DFT results

Q: What does LDA give for rs-AlN doped with 2.08 cation% Zn and 2.08 anion% O (stress-free, one quasi-random Al47ZnN47O cell) (remark: the same calculation in HSE06 missed its lab check)?
A: The calculated band gap (counting any defect levels) is 4.5 eV.